When GaPtNi<sub>4</sub>P (P4/mmm) is calculated with r²SCAN, the magnetization M is 0.0 μB per atom. We ran r²SCAN on ThPtGe (P63/mmc) and found that its magnetization M is 0.0 μB per atom. When HfZrSeS5 (Pm) is calculated with r²SCAN, the magnetization M is 0.0 μB per atom. We ran r²SCAN on normal spinel magnesium indium sulfide and found that its magnetization M is 0.0 μB per atom. When Ga<sub>5</sub>Ru<sub>6</sub>Pa<sub>3</sub> (Immm) is calculated with r²SCAN (remark: the magnetic order is undecided), the magnetization M is 0.0 μB per atom. When Pb<sub>2</sub>Mg<sub>4</sub>CaGe (P4/mmm) is calculated with GGA-PBEsol, the magnetization M is 0.0 μB per atom. When Rb<sub>3</sub>Lu<sub>2</sub>P<sub>3</sub>O<sub>12</sub> (C2/c) is calculated with r²SCAN, the magnetization M is 0.0 μB per atom. When InCuPd<sub>4</sub>Si (P4/mmm) is calculated with r²SCAN, the magnetization M is 0.0 μB per atom. We ran r²SCAN on GaBe<sub>2</sub>LiS<sub>4</sub> (I-42m) and found that its magnetization M is 0.0 μB per atom. When CoSrO<sub>2</sub> (Fmmm) is calculated with r²SCAN (remark: the magnetic order is undecided), the magnetization M is 0.0 μB per atom. When MgKI<sub>3</sub> (R-3c) is calculated with r2SCAN+rVV10, the magnetization M is 0.0 μB per atom. When MoTeSe (P-6m2) is calculated with vdW-DF-cx, the magnetization M is 0.0 μB per atom. We ran r²SCAN on AgAcPo<sub>2</sub> (P2<sub>1</sub>/c) and found that its magnetization M is 0.0 μB per atom. When Al<sub>5</sub>NiZr (P4/mmm) is calculated with GGA-PBEsol, the magnetization M is 0.0 μB per atom. When K2PbSnO3 (P21) is calculated with GGA-PBEsol, the magnetization M is 0.0 μB per atom. We ran r²SCAN on WRbCsO<sub>4</sub> (P-3m1) and found that its magnetization M is 0.0 μB per atom.